With r2SCAN meta-GGA, we obtain for Rh2MnZr (Fm-3m) an interband ε2 (3 eV) of 16 and an interband ε2 (5 eV) of 12.
With r2SCAN meta-GGA, we obtain for Rh2IrSn4 (C2/m) an interband ε2 (0.5 eV) of 27, an interband ε2 (0.75 eV) of 24, an interband ε2 (1 eV) of 21, an interband ε2 (1.25 eV) of 19, an interband ε2 (1.5 eV) of 18 and an interband ε2 (2 eV) of 18.
With r2SCAN meta-GGA, we obtain for Ag5CuLa6 (Cmmm) an interband ε2 (3 eV) of 7.0 and an interband ε2 (5 eV) of 4.8.
With r2SCAN meta-GGA, we obtain for Mg2HfAl5 (I4/mmm) an interband ε2 (0.5 eV) of 60, an interband ε2 (0.75 eV) of 43, an interband ε2 (1 eV) of 38, an interband ε2 (1.25 eV) of 45, an interband ε2 (1.5 eV) of 48 and an interband ε2 (2 eV) of 36.
With r2SCAN meta-GGA, we obtain for CaCo4P2 (P42/mnm) an interband ε2 (0.5 eV) of 53, an interband ε2 (0.75 eV) of 40, an interband ε2 (1 eV) of 42, an interband ε2 (1.25 eV) of 36, an interband ε2 (1.5 eV) of 32 and an interband ε2 (2 eV) of 19.
With r2SCAN meta-GGA, we obtain for In3Hf (I4/mmm) an interband ε2 (3 eV) of 25 and an interband ε2 (5 eV) of 8.2.
Calculations on Zn3V (P4/mmm) with r2SCAN meta-GGA yield an interband ε2 (3 eV) of 13 and an interband ε2 (5 eV) of 11.
With r2SCAN meta-GGA, we obtain for Cu3PtBa4 (Pmm2) an interband ε2 (3 eV) of 8.4 and an interband ε2 (5 eV) of 3.3.
With r2SCAN meta-GGA, we obtain for TaCrIr2 (P4/mmm) an interband ε2 (0.5 eV) of 39, an interband ε2 (0.75 eV) of 37, an interband ε2 (1 eV) of 26, an interband ε2 (1.25 eV) of 24, an interband ε2 (1.5 eV) of 28 and an interband ε2 (2 eV) of 29.
With r2SCAN meta-GGA, we obtain for V4AlSn (P4/mmm) an interband ε2 (3 eV) of 25 and an interband ε2 (5 eV) of 9.2.
Calculations on Ir2NiSe4 (Fd-3m) with r2SCAN meta-GGA yield an interband ε2 (0.5 eV) of 78, an interband ε2 (0.75 eV) of 22, an interband ε2 (1 eV) of 7.1, an interband ε2 (1.25 eV) of 6.0, an interband ε2 (1.5 eV) of 9.0 and an interband ε2 (2 eV) of 12.
Calculations on IrMn2Ti3 (P4/mmm) with r2SCAN meta-GGA yield an interband ε2 (0.5 eV) of 48, an interband ε2 (0.75 eV) of 26, an interband ε2 (1 eV) of 25, an interband ε2 (1.25 eV) of 29, an interband ε2 (1.5 eV) of 31 and an interband ε2 (2 eV) of 29.
Calculations on Al2ZnRh4Fe (P4/mmm) with r2SCAN meta-GGA yield an interband ε2 (0.5 eV) of 16, an interband ε2 (0.75 eV) of 25, an interband ε2 (1 eV) of 20, an interband ε2 (1.25 eV) of 24, an interband ε2 (1.5 eV) of 24 and an interband ε2 (2 eV) of 24.
With r²SCAN+rVV10, we obtain for Au2KRbTe2 (P-3m1) an interband ε2 (0.5 eV) of 14, an interband ε2 (0.75 eV) of 8.2, an interband ε2 (1 eV) of 5.9, an interband ε2 (1.25 eV) of 4.7, an interband ε2 (1.5 eV) of 4.1 and an interband ε2 (2 eV) of 3.5.
With r²SCAN+rVV10, we obtain for C2H12FeN10O6 (P-1) an interband ε2 (0.5 eV) of 0.40, an interband ε2 (0.75 eV) of 0.13, an interband ε2 (1 eV) of 0.01, an interband ε2 (1.25 eV) of 0.00, an interband ε2 (1.5 eV) of 0.00 and an interband ε2 (2 eV) of 0.00.
Calculations on AgPt3 (R-3m) with r2SCAN meta-GGA yield an interband ε2 (0.5 eV) of 127, an interband ε2 (0.75 eV) of 70, an interband ε2 (1 eV) of 41, an interband ε2 (1.25 eV) of 29, an interband ε2 (1.5 eV) of 24 and an interband ε2 (2 eV) of 18.